{"compound": "HfSn2O6", "space_group": "Pnnm", "system": "(310) surface", "method": "r²SCAN", "E_surf [J m⁻²]": 1.3}
{"compound": "trigonal Bi₃O₃S", "space_group": "P-31m", "system": "(0001) face", "method": "r²SCAN", "E_surf [J m⁻²]": 0.1}
{"compound": "rhombohedral LiMg₂B₄", "space_group": "R-3m", "system": "spin-orbit: if heavy", "method": "r²SCAN", "Allen-Dynes logarithmic average frequency ω_ln (r2SCAN, any SOC correction included) [meV]": 51.7, "clean-limit λ_L (r2SCAN, SOC-corrected where applicable) [nm]": 43, "r2SCAN superconducting coherence length in the clean limit, including any spin-orbit correction [nm]": 55, "r2SCAN pairing gap variation over the Fermi surface, with spin-orbit correction if any [%]": 226, "r2SCAN λ⟨ω²⟩ with spin-orbit correction where applied [meV²]": 2398}
{"compound": "Bi2ThO4F2", "space_group": "Cmcm", "method": "HSE06", "net spin moment [Bohr magnetons per atom]": 0.0}